First-principles data

With r2SCAN, we obtain for an In atom (neighbours O at 2.09, 2.15, 2.16, 2.21, 2.24 and 2.42 Å; nearest metal Ga at 3.06 Å; 4.04 Å from the defect) at an O vacancy holding one H (charge 0; as H on metal; the missing O was bonded to 1 In and 2 Zn; nearest metals Zn at 1.3 Å, Zn at 2.1 Å, In at 2.1 Å, Ga at 3.1 Å and Zn at 3.7 Å) in low-density amorphous InGaZnO₄ (5.53 g/cm³) (remark: a learned potential made the glass; it may ionize in a larger cell; this form is never the stable one in HSE06) a l = 0 component of the spin population in the atom's PAW augmentation sphere of 0.006 electrons, an on-site p spin magnetisation within the PAW radius of 0.001 electrons and a d contribution to the atomic spin moment inside the PAW sphere of 0.000 electrons.